We ran r²SCAN on r²SCAN+rVV10 geometries on a surface Ir atom (bonded to 9 Ir, and to Co of the adsorbate; 1.2 Å below the adsorbate-free surface's top heavy atom) beside intact adsorbed CoCp(CO)2 on Ir(111)-(2×2)-O (θ = 1/4, fcc sites) (areal coverage of 0.98 per square nanometer) (remark: at best metastable, as a reacted form is lower; a bond of the surface opens) and found that its ground-state partial charge on Ir from Bader analysis is -0.08 e and its atoms-in-molecules (AIM) charge on Ir with the core vacancy present and its charge counted is -0.24 e.